## otherwise H-terminated Si(110), band of the bend of SiH bonded to three Si (the higher in wavenumber of 2 such; 2 modes per cell) at the reacting site after the step Si2H6(g) → SiH3* + SiH3* (at two bonded surface atoms (bare Ge and bare Ge)), in-plane cell area of 1.3 nm²
DFT (PBEsol) results
remark: not checked against measurements; the product may have lower forms; rough, from few k-points
infrared intensity (per cell, summed over both in-plane directions): 570 km/mol